First-principles data

unsupported 2-cation-layer HfO2 (001) slab cleaved from the monoclinic P21/c phase, in-plane lattice constants optimized, areas taken before relaxation, unpassivated by r2SCAN+rVV10 (remark: not checked against measurements; the film left that phase as it relaxed, and what it became depends on the search) -> energy gained by relaxing the in-plane lattice 511.7 meV per cation